When an O atom (bonded to 1 Ga and 3 Zn; 3.91 Å from the defect) at an O vacancy holding one H (charge +1; as H on metal; the missing O was bonded to 2 In, 1 Ga and 1 Zn; nearest metals In at 2.0 Å, Zn at 2.2 Å, In at 2.8 Å, Ga at 3.3 Å and Ga at 3.5 Å) in a-InGaZnO4 (cooling rate 270 K/ps) is calculated with r2SCAN (remark: such values missed their lab check; a learned potential made the glass; includes a lasting rearrangement of the glass), the nuclear quadrupole coupling constant C_Q of ¹⁷O is -3.63 MHz and the quadrupolar asymmetry is 0.12.